{"formula": "cubic ordered Ga₀.₈₇₅Al₀.₁₂₅As", "sg": "F4̄3m", "case": "Sn incorporated on the Al sublattice (Sn_Al), ordered alloy, chemical potentials referenced to the elemental phases", "xc": "HSE", "remark": "not checked against measurements", "defect formation energy at mid-gap [eV]": 1.31, "most stable charge state with the Fermi level at midgap [e]": 1, "E_form at the VBM (q = +1) [eV]": 0.56}
{"formula": "monoclinic WO₃", "sg": "P2₁/c", "case": "As incorporated on the O sublattice (As_O), Wyckoff site 4e with 2 W neighbors at an average distance of 1.91 Å, chemical potentials set to those of the pure elements", "xc": "r2SCAN with HSE06 band edges", "remark": "a lower state may be missing; an unsure finite-size correction; not checked against measurements", "defect formation energy at mid-gap [eV]": -1.22, "most stable charge state with the Fermi level at midgap [e]": 7}
{"formula": "Al₅Y₃O₁₂ garnet", "case": "Re incorporated on the Y sublattice (Re_Y), atoms exchanged with reservoirs of the pure elements", "xc": "rev-vdW-DF2 with HSE06 band edges", "remark": "not checked against measurements", "defect formation energy at mid-gap [eV]": 8.83, "most stable charge state with the Fermi level at midgap [e]": 1}
{"formula": "rock-salt PbS", "case": "Ag incorporated on the Pb sublattice (Ag_Pb), atoms exchanged with reservoirs of the pure elements", "xc": "r2SCAN+rVV10 with HSE06 band edges", "remark": "not checked against measurements", "defect formation energy at mid-gap [eV]": 1.14, "most stable charge state with the Fermi level at midgap [e]": -1}